[PET-MAD-S 1.6 (machine-learned potential)] tetragonal Rh3Mg2In (P4/mmm): V/N = 15.3 A^3/atom
[HSE12] tetragonal CaB2H8 (P42/m): calculated widest gap in the density of states around EF = 6.935 eV, calculated E_LUMO − E_HOMO = 6.935 eV
[MN15-L] hexagonal Ti6ZnTe2 (P-62m), neutral missing titanium atom (11-fold site), simulation box of 27 atoms: density of states within about 0.4 eV of the Fermi energy = 0.686 states/eV per atom
[DFT-r2SCAN] PdCoO2 delafossite, lithium at the cobalt position, substituted fraction x = 1/7: unit-cell parameter a = 2.820 angstrom, unit-cell parameter c = 17.71 angstrom, mean dopant–neighbour distance over the 6 closest atoms = 1.963 angstrom, change in average atomic volume = -0.617 %